Calculated properties

- reaction Ni(tmeda)Cl* → Ni(tmeda)* + Cl* on Si-terminated NiSi2(111), tmeda: tetramethylethylenediamine: rev-vdW-DF2 rigid-slab imaginary frequency at the first-order saddle point, given as a positive number 64 cm-1, ΔE_ZPE‡ for the forward reaction -0.01 eV